First-principles data

Compound; Case; Theory; Remark; Result
bare AlN(10-10); ordered monolayer of the thiol C2H6S (R-SH → RS* + H*, R = ethyl, H* on a surface anion), 3.24 molecules per nm², 1 per cell; rev-vdW-DF2; -; "mean count of surface attachment bonds 2 per molecule; average S–Al bond length (molecule–surface) 2.48 Å"
bare RuO2(110); ordered monolayer of the sulfonic acid C6H6O3S (R-SO3H → RSO3* + H*, R = phenyl, H* on a surface anion), 3.4 molecules per nm², 2 per cell; rev-vdW-DF2; "r2SCAN+rVV10's magnetism here may be an artefact; without spin, though the layer may be magnetic"; "mean count of surface attachment bonds 1.5 per molecule; average O–Ru bond length (molecule–surface) 2.08 Å"
Si(111) with a full monolayer of atomic H in atop positions; ordered monolayer of the alkene C9H10 (Si-H* + R-CH=CH2 → Si-CH2CH2R*, R = benzyl), 3.91 molecules/nm², 2 per cell; rev-vdW-DF2; -; "mean count of surface attachment bonds 1 per molecule; average C–Si bond length (molecule–surface) 1.92 Å"
bare rutile TiO2(110); ordered monolayer of the carboxylic acid C3H6O2 (R-COOH → RCOO* + H*, R = ethyl, H* on a surface anion), 3.49 molecules per nm², 2 per cell; rev-vdW-DF2; "sensitive to the slab's thickness; protons moved, so the layer isn't quite the equation's product"; "mean count of surface attachment bonds 1.5 per molecule; average O–Ti bond length (molecule–surface) 2.11 Å"
bare tetragonal SrTiO3(001), SrO-ended; ordered monolayer of C6H6O (R-OH → RO* + H*, R = phenyl, H* on a surface anion), 4.95 molecules/nm², 3 per cell; rev-vdW-DF2; -; "mean count of surface attachment bonds 2.33 per molecule; average O–Sr bond length (molecule–surface) 2.54 Å; adsorbate–substrate bond distance r(C–Sr) 3.19 Å"